DFT results

When Hf3Zr3N6S2O in Cm is calculated with r2SCAN, the formation energy is -2.04 eV/atom.